Calculated properties

Crystal  Symmetry  System  Functional  Remark  Energy relative to the Cm ordering with 29% unlike pairs [meV/atom]
Sc2InGaO6  Cm  Cm ordered phase, 57% dissimilar pairs  DFT-HSE06  doubtful: it includes the strain energy of another functional's geometry  -32.32